DFT results

r2SCAN run on tetragonal B2 Ca2 Ge1 O7 (space group P-421m, #113), calculated at 300 K finished: phonon frequency at 50% of cumulative κ_lat (grain size 100 nm) = 95 cm-1, phonon frequency at 90% of cumulative κ_lat (grain size 100 nm) = 237 cm-1
r2SCAN run on hexagonal Al2(SeO3)3 (aluminum selenite) (space group P63/m, #176), calculated at 300 K finished: phonon frequency at 50% of cumulative κ_lat (grain size 100 nm) = 67 cm-1, phonon frequency at 90% of cumulative κ_lat (grain size 100 nm) = 154 cm-1
r2SCAN run on ScInF6 (space group R-3), at 300 K finished: phonon frequency at 50% of cumulative κ_lat (grain size 100 nm) = 66 cm-1, phonon frequency at 90% of cumulative κ_lat (grain size 100 nm) = 258 cm-1
r2SCAN run on AgZnPO4 (space group P21/c), at 300 K finished: phonon frequency at 50% of cumulative κ_lat (grain size 100 nm) = 38 cm-1, phonon frequency at 90% of cumulative κ_lat (grain size 100 nm) = 161 cm-1